Simulation summary

| compound | symmetry | theory | ⟨dNN⟩ (Ge site, 6-fold coordination) [Å] |
|---|---|---|---|
| Ge2TeSe6 | C2/m | r²SCAN+rVV10 | 2.581 |
| Ba2CaGeTe4 | P2/m | r2SCAN | 3.148 |
| Ge3SSe2 | C2/m | r2SCAN | 2.774 |